DFT results

[TASK] extra H atom at an interstitial site near the amorphous La2O3/amorphous SiO2 interface, distance to interface 1 = 4.2 Å, in a-SiO2, CN(O) = 1 at q = +1, CN(Si) = 1 at q = -1 (remark: one site in one model; not converged with the cell's size; its depth differs with its charge; the same calculation in HSE06 missed its lab check): thermodynamic transition level ε(+1/-1) relative to the valence band maximum of amorphous La2O3 = 2.63 eV